First-principles data

formula	system	method	remark	result
OH-terminated a-MoO3 (4.1 OH/nm²) as a model for molybdenum native oxide	reaction C6H6N* + H2 → aniline + H* at a full inhibitor layer of aniline (bound by aniline + OH* → C6H6N* + H2O; 2.7 per nm²), 1.46 nm² cell, gas at 10 Pa	transition-state theory on r2SCAN+rVV10	this method missed its lab check on layers' densities and losses; a lower path may exist; a structure isn't fully relaxed; one patch of a glass that a learned potential made	log10(r_net / s⁻¹) per site at 150 °C, competing reactions neglected -19.1; log10(r_net / s⁻¹) per site at 250 °C, competing reactions neglected -14.9; log10(r_net / s⁻¹) per site at 350 °C, competing reactions neglected -12.1; log10(r_net / s⁻¹) per site at 450 °C, competing reactions neglected -10.0
Si(100)-(2×1), with one H on each dimer atom, carrying the product of MoOCl4 → MoOCl3* + Cl* (opening one of the surface's Si-Si bonds)	reaction MoCl3(μ-O)* + H2 → MoHCl2(μ-O)* + HCl, 1.18 nm² cell, gas at 10 Pa	transition-state theory on HSE06-D3(BJ)//r2SCAN+rVV10	not checked against measurements; a lower path may exist; other bonds change too; the precursor's own reaction is doubtful	log10(r_net / s⁻¹) per site at 150 °C, competing reactions neglected -9.5; log10(r_net / s⁻¹) per site at 250 °C, competing reactions neglected -7.2; log10(r_net / s⁻¹) per site at 350 °C, competing reactions neglected -5.7; log10(r_net / s⁻¹) per site at 450 °C, competing reactions neglected -4.6
amorphous Ta2O5 with 4.7 OH per nm²	reaction MoCl5 → MoCl4* + Cl* at a full inhibitor layer of trimethoxy(propyl)silane (bound by Si(nPr)(OMe)3 + H* → SiC5H13O2* + CH4O; 1.6 per nm²), less one molecule per cell,, 1.27 nm² cell, gas at 10 Pa	transition-state theory on r2SCAN+rVV10	not checked against measurements; from a constrained structure, not a true saddle; in the adsorbed product the ligand only bridges to the surface; no saddle was found; one patch of a glass that a learned potential made; the product can fall back, so it assumes a further step that takes 1 s; the slab has a lower form; with estimated vibrations	log10(r_net / s⁻¹) per site at 250 °C, competing reactions neglected -1.2; log10(r_net / s⁻¹) per site at 400 °C, competing reactions neglected -3.8; log10(r_net / s⁻¹) per site at 550 °C, competing reactions neglected -5.5
Ru(0001) at full monolayer H* coverage on fcc sites	reaction Ru(tmm)(CO)3 → C7H5O3Ru* + H* (by C-H scission; Ru(tmm)(CO)3 = tricarbonyl(trimethylenemethane)ruthenium), 1.01 nm² cell, gas at 10 Pa	transition-state theory on rev-vdW-DF2//r2SCAN+rVV10	this method missed its lab check on sticking probabilities; another reaction may be faster; assumes that the H is carried off; with estimated vibrations	log10(r_net / s⁻¹) per site at 150 °C, competing reactions neglected -19.7; log10(r_net / s⁻¹) per site at 250 °C, competing reactions neglected -16.1; log10(r_net / s⁻¹) per site at 350 °C, competing reactions neglected -13.7; log10(r_net / s⁻¹) per site at 450 °C, competing reactions neglected -11.9
a-SiO2 (4.1 Si-CH3/nm²)	reaction Hf(NEtMe)4 → Hf(NEtMe)3* + NEtMe* (opening one of the surface's Si-O bonds; Hf(NEtMe)4 = tetrakis(ethylmethylamido)hafnium), 1.45 nm² cell, gas at 10 Pa	transition-state theory on r2SCAN+rVV10	this method missed its lab check on sticking probabilities; a lower path may exist; may include the release of crowding strain; one patch of a glass that a learned potential made; the saddle covers only part of the step; the slab may have a lower form	log10(r_net / s⁻¹) per site at 150 °C, competing reactions neglected -19.1; log10(r_net / s⁻¹) per site at 250 °C, competing reactions neglected -17.0; log10(r_net / s⁻¹) per site at 350 °C, competing reactions neglected -15.6; log10(r_net / s⁻¹) per site at 450 °C, competing reactions neglected -15.0
clean (111) surface of copper	reaction [C6H6N]* + Ru(EtCp)(NC4H4) → EtCp* + [C6H6N]Ru(NC4H4) (Ru(EtCp)(NC4H4) = (ethylcyclopentadienyl)(pyrrolyl)ruthenium) at a full inhibitor layer of aniline (bound by aniline → C6H6N* + ½ H2; 5.4 per nm²), 1.48 nm² cell, gas at 10 Pa	transition-state theory on rev-vdW-DF2//r2SCAN+rVV10	not checked against measurements; a higher saddle may lie on the way; a surface atom is drawn up, over an unknown barrier; no saddle was found; the products lie above the transition state; with estimated vibrations	log10(r_net / s⁻¹) per site at 150 °C, competing reactions neglected -45.3; log10(r_net / s⁻¹) per site at 250 °C, competing reactions neglected -36.1; log10(r_net / s⁻¹) per site at 350 °C, competing reactions neglected -29.8
clean (110) surface of tungsten	reaction C3H4F3S* → C3H4F3* + S* at a full inhibitor layer of CF3C2H4SH (bound by CF3C2H4SH → C3H4SF3* + ½ H2; 6.1 per nm²), 1.48 nm² cell	transition-state theory on optB88-vdW//r2SCAN+rVV10	r2SCAN+rVV10 missed its lab check on layers' densities and losses; the loss may only thin the layer; the product can fall back, so it assumes a further step that takes 1 s; the products may lie far above their lowest places; the top and products are at different molecules of the layer; with estimated vibrations	log10(r_net / s⁻¹) per site at 150 °C, competing reactions neglected 4.6; log10(r_net / s⁻¹) per site at 250 °C, competing reactions neglected 3.6; log10(r_net / s⁻¹) per site at 350 °C, competing reactions neglected 3.0; log10(r_net / s⁻¹) per site at 450 °C, competing reactions neglected 2.5
clean TiN(100)	reaction [C6H5N]H* + Y(MeCp)3 → [C6H5N]Y(MeCp)2* + MeCpH (Y(MeCp)3 = tris(methylcyclopentadienyl)yttrium) at a full inhibitor layer of aniline (bound by aniline → C6H6N* + ½ H2; 4.5 per nm²), less one molecule per cell,, 1.78 nm² cell, gas at 10 Pa	transition-state theory on r2SCAN+rVV10	not checked against measurements; from a constrained structure, not a true saddle; the final products' energy is unknown; with estimated vibrations	log10(r_net / s⁻¹) per site at 150 °C, competing reactions neglected -37.7; log10(r_net / s⁻¹) per site at 250 °C, competing reactions neglected -31.0; log10(r_net / s⁻¹) per site at 350 °C, competing reactions neglected -26.4
bare cubic-phase TaN(100) with a distortion	reaction MoCl5 → MoCl4* + Cl* at a full inhibitor layer of 3-hexyne (bound by hexyne → C6H9* + ½ H2; 3.2 per nm²), 1.54 nm² cell, gas at 10 Pa	transition-state theory on optB88-vdW//r2SCAN+rVV10	not checked against measurements; each molecule is taken to wait as the bound ion; from a constrained structure, not a true saddle; its electronic state is in doubt; the adsorbed precursor is ionized, so this holds only at about one per cell; the ideal slab's distortion is peculiar to this cell; the inhibitors move aside, over an unknown barrier; the product can fall back, so it assumes a further step that takes 1 s; the top may be a constrained point on the way into the layer; with estimated vibrations	log10(r_net / s⁻¹) per site at 250 °C, competing reactions neglected -19.7; log10(r_net / s⁻¹) per site at 400 °C, competing reactions neglected -17.0; log10(r_net / s⁻¹) per site at 550 °C, competing reactions neglected -16.8
clean (110) surface of molybdenum	reaction [C6H5N]H* + Mo(MeCp)(CO)2(NO) → [C6H5N]Mo(CO)2(NO)* + MeCpH (Mo(MeCp)(CO)2(NO) = dicarbonyl(methylcyclopentadienyl)(nitrosyl)molybdenum) at a full inhibitor layer of aniline (bound by aniline → C6H6N* + ½ H2; 2.6 per nm²), 1.54 nm² cell, gas at 10 Pa	transition-state theory on r2SCAN+rVV10	not checked against measurements; an upper limit; from a constrained structure, not a true saddle; the final products' energy is unknown; the true top may be higher; with estimated vibrations	log10(r_net / s⁻¹) per site at 150 °C, competing reactions neglected -29.1; log10(r_net / s⁻¹) per site at 250 °C, competing reactions neglected -24.4; log10(r_net / s⁻¹) per site at 350 °C, competing reactions neglected -21.2
amorphous HfO2 surface with an OH density of 6.7 nm⁻²	reaction O-H* + GaMe3 → O-GaMe2* + CH4 (GaMe3 = trimethylgallium) at a full inhibitor layer of aniline (bound by aniline + OH* → C6H6N* + H2O; 4.2 per nm²), less one molecule per cell,, 1.19 nm² cell, gas at 10 Pa	transition-state theory on rev-vdW-DF2//r2SCAN+rVV10	not checked against measurements; one patch of a glass that a learned potential made; with estimated vibrations	log10(r_net / s⁻¹) per site at 150 °C, competing reactions neglected -3.7; log10(r_net / s⁻¹) per site at 250 °C, competing reactions neglected -3.7; log10(r_net / s⁻¹) per site at 350 °C, competing reactions neglected -3.6
OH/H-terminated Si0.5Ge0.5(100) (Si-OH and Ge-H on every dimer, alternating from side to side along the row)	reaction Ge-H* + Ru(EtCp)2 → Ge-Ru(EtCp)* + EtCpH (Ru(EtCp)2 = bis(ethylcyclopentadienyl)ruthenium), 1.22 nm² cell, gas at 10 Pa	transition-state theory on HSE06-D3(BJ)//r2SCAN+rVV10	r2SCAN+rVV10 missed its lab check on sticking probabilities; a lower path may exist; crowded by its periodic images; one random arrangement of the alloy	log10(r_net / s⁻¹) per site at 150 °C, competing reactions neglected -15.7; log10(r_net / s⁻¹) per site at 250 °C, competing reactions neglected -12.9; log10(r_net / s⁻¹) per site at 350 °C, competing reactions neglected -10.9; log10(r_net / s⁻¹) per site at 450 °C, competing reactions neglected -9.5
clean TiC(100)	reaction C4H9S* → C4H9* + S* at a full inhibitor layer of butanethiol (bound by BuSH → C4H9S* + H*; 2.5 per nm²), 1.21 nm² cell	transition-state theory on optB88-vdW//r2SCAN+rVV10	r2SCAN+rVV10 missed its lab check on layers' densities and losses; a product that is written as adsorbed lies loose; the loss may only thin the layer; the product can fall back, so it assumes a further step that takes 1 s; the products may lie far above their lowest places; with estimated vibrations	log10(r_net / s⁻¹) per site at 150 °C, competing reactions neglected -4.3; log10(r_net / s⁻¹) per site at 250 °C, competing reactions neglected -3.3; log10(r_net / s⁻¹) per site at 350 °C, competing reactions neglected -2.6; log10(r_net / s⁻¹) per site at 450 °C, competing reactions neglected -2.1
bare Ge(100), with buckled dimers (p(2×2))	reaction SiCl4 → SiCl3* + Cl*, 1.28 nm² cell, gas at 10 Pa	transition-state theory on r2SCAN+rVV10	this method missed its lab check on sticking probabilities; a lower path may exist	log10(r_net / s⁻¹) per site at 150 °C, competing reactions neglected -0.7; log10(r_net / s⁻¹) per site at 250 °C, competing reactions neglected -0.5; log10(r_net / s⁻¹) per site at 350 °C, competing reactions neglected -0.3; log10(r_net / s⁻¹) per site at 450 °C, competing reactions neglected -0.7
GaN(0001), with OH on three in four of the top Ga atoms and H2O on the rest	reaction O-H* + Ru(EtCp)2 → O-Ru(EtCp)* + EtCpH (Ru(EtCp)2 = bis(ethylcyclopentadienyl)ruthenium), 1.05 nm² cell, gas at 10 Pa	transition-state theory on r2SCAN+rVV10	this method missed its lab check on sticking probabilities; a lower path may exist; the polar slab has an unscreened field; the slab has a lower form	log10(r_net / s⁻¹) per site at 150 °C, competing reactions neglected -21.4; log10(r_net / s⁻¹) per site at 250 °C, competing reactions neglected -17.6; log10(r_net / s⁻¹) per site at 350 °C, competing reactions neglected -14.9; log10(r_net / s⁻¹) per site at 450 °C, competing reactions neglected -13.0
amorphous Al2O3 with 7.2 OH per nm²	reaction O-[C4H12NSi]* + WCl5 → O-WCl4* + [C4H12NSi]Cl at a full inhibitor layer of bis(dimethylamino)dimethylsilane (bound by SiMe2(NMe2)2 + H* → SiC4H12N* + C2H7N; 1.8 per nm²), 1.11 nm² cell, gas at 10 Pa	transition-state theory on optB88-vdW//r2SCAN+rVV10	not checked against measurements; from a constrained structure, not a true saddle; one patch of a glass that a learned potential made; the slab has a lower form; the true top may be higher; with estimated vibrations	log10(r_net / s⁻¹) per site at 250 °C, competing reactions neglected 3.7; log10(r_net / s⁻¹) per site at 400 °C, competing reactions neglected 2.6; log10(r_net / s⁻¹) per site at 550 °C, competing reactions neglected 1.9
amorphous TiO2 with 4.1 OH per nm²	reaction Ru(acac)2(CO)2 → RuC12H14O6* (in which its C bonds to the surface's O; Ru(acac)2(CO)2 = bis(acetylacetonato)dicarbonylruthenium), 1.46 nm² cell, gas at 10 Pa	transition-state theory on r2SCAN+rVV10	this method missed its lab check on sticking probabilities; a lower, reacted state exists; one patch of a glass that a learned potential made; the product can fall back, so it assumes a further step that takes 1 s; with estimated vibrations	log10(r_net / s⁻¹) per site at 150 °C, competing reactions neglected -11.4; log10(r_net / s⁻¹) per site at 250 °C, competing reactions neglected -12.6; log10(r_net / s⁻¹) per site at 350 °C, competing reactions neglected -13.4; log10(r_net / s⁻¹) per site at 450 °C, competing reactions neglected -13.9
a-Si2N2O with mixed termination (1.7 NH2 + 3.4 OH + 3.4 NH per nm²)	reaction O-H* + Hf(OtBu)4 → O-Hf(OtBu)3* + tBuOH (Hf(OtBu)4 = tetrakis(tert-butoxo)hafnium), 1.18 nm² cell, gas at 10 Pa	transition-state theory on ωB97M-V//r2SCAN+rVV10	r2SCAN+rVV10 missed its lab check on sticking probabilities; a lower, reacted state exists; crowded by its periodic images; its edge-sharing tetrahedra may be unusually reactive; one patch of a glass that a learned potential made; the slab has a lower form	log10(r_net / s⁻¹) per site at 150 °C, competing reactions neglected 4.1; log10(r_net / s⁻¹) per site at 250 °C, competing reactions neglected 3.9; log10(r_net / s⁻¹) per site at 350 °C, competing reactions neglected 2.7; log10(r_net / s⁻¹) per site at 450 °C, competing reactions neglected 1.5
amorphous Si3N4, surface groups: 4.3 NH2/nm² + 4.3 NH/nm²	reaction N-H* + HfCl4 → N-HfCl3* + HCl at a full inhibitor layer of pinacolborane (bound by HBpin + H* → BC6H12O2* + H2; 1.7 per nm²), 1.16 nm² cell, gas at 10 Pa	transition-state theory on rev-vdW-DF2//r2SCAN+rVV10	not checked against measurements; an unconfirmed saddle; its edge-sharing tetrahedra may be unusually reactive; one patch of a glass that a learned potential made; the separated products may be too high; the slab has a lower form; with estimated vibrations	log10(r_net / s⁻¹) per site at 150 °C, competing reactions neglected -0.8; log10(r_net / s⁻¹) per site at 250 °C, competing reactions neglected 0.5; log10(r_net / s⁻¹) per site at 350 °C, competing reactions neglected 0.2
clean (111) surface of rhodium	reaction MoO2Cl2 → MoOCl2* + O* at a full inhibitor layer of (dimethylamino)trimethylsilane (bound by SiMe3(NMe2) → SiC5H14N* + ½ H2; 2.0 per nm²), 0.99 nm² cell, gas at 10 Pa	transition-state theory on optB88-vdW//r2SCAN+rVV10	not checked against measurements; its electronic state is in doubt; r2SCAN+rVV10's magnetism here may be an artefact; the inhibitors move aside, over an unknown barrier; the product can fall back, so it assumes a further step that takes 1 s; with estimated vibrations	log10(r_net / s⁻¹) per site at 250 °C, competing reactions neglected -4.2; log10(r_net / s⁻¹) per site at 400 °C, competing reactions neglected -4.3; log10(r_net / s⁻¹) per site at 550 °C, competing reactions neglected -5.8
AlN(0001), with NH2 on three in four of the top Al atoms and NH3 on the rest, carrying the product of Ru(PhEt)(Et-chd) → Ru(PhEt)* + Et-chd	reaction Ru(PhEt)* + H2 → Ru(H2)* + PhEt (with the co-reactant's H-H bond parted), 1.00 nm² cell, gas at 10 Pa	transition-state theory on r2SCAN+rVV10	not checked against measurements; a higher saddle may lie on the way; a lower path may exist; includes a rearrangement of the surface; the polar slab has an unscreened field; the precursor's own reaction is doubtful	log10(r_net / s⁻¹) per site at 150 °C, competing reactions neglected -6.9; log10(r_net / s⁻¹) per site at 250 °C, competing reactions neglected -4.8; log10(r_net / s⁻¹) per site at 350 °C, competing reactions neglected -3.3; log10(r_net / s⁻¹) per site at 450 °C, competing reactions neglected -2.3
Cu2O(100) with 5.6 bridging OH per nm² (a model of copper's native oxide), carrying the product of Mo(cht)(CO)3 → Mo(cht)(CO)2* + CO	reaction Mo(cht)(CO)2* + H2 → Mo(cht)(CO)2(H2) (which leaves the surface), 1.43 nm² cell, gas at 10 Pa	transition-state theory on rev-vdW-DF2//r2SCAN+rVV10	not checked against measurements; the reference surface relaxed to a lower form	log10(r_net / s⁻¹) per site at 150 °C, competing reactions neglected -5.3; log10(r_net / s⁻¹) per site at 250 °C, competing reactions neglected -3.6; log10(r_net / s⁻¹) per site at 350 °C, competing reactions neglected -2.4; log10(r_net / s⁻¹) per site at 450 °C, competing reactions neglected -1.5
clean (111) surface of platinum	reaction Hf(NMe2)4 → C8H23HfN4* + H* (by C-H scission; Hf(NMe2)4 = tetrakis(dimethylamido)hafnium) at a full inhibitor layer of butanal (bound by butanal → C4H7O* + ½ H2; 5.4 per nm²), less one molecule per cell,, 1.67 nm² cell, gas at 10 Pa	transition-state theory on r2SCAN+rVV10	not checked against measurements; a product has no bond to the surface, and might desorb; assumes that the H is carried off; the reference layer relaxed to a lower form; with estimated vibrations	log10(r_net / s⁻¹) per site at 150 °C, competing reactions neglected -6.8; log10(r_net / s⁻¹) per site at 250 °C, competing reactions neglected -6.6; log10(r_net / s⁻¹) per site at 350 °C, competing reactions neglected -6.5
4H-SiC(0001):H (one Si–H bond per topmost Si)	reaction Si-H* + Hf(OtBu)4 → Si-Hf(OtBu)3* + tBuOH (Hf(OtBu)4 = tetrakis(tert-butoxo)hafnium), 1.56 nm² cell, gas at 10 Pa	transition-state theory on optB88-vdW//r2SCAN+rVV10	r2SCAN+rVV10 missed its lab check on sticking probabilities; from a constrained structure, not a true saddle; on the hexagonally stacked one of this polytype's two terraces; with estimated vibrations	log10(r_net / s⁻¹) per site at 150 °C, competing reactions neglected -21.3; log10(r_net / s⁻¹) per site at 250 °C, competing reactions neglected -18.5; log10(r_net / s⁻¹) per site at 350 °C, competing reactions neglected -16.5; log10(r_net / s⁻¹) per site at 450 °C, competing reactions neglected -15.0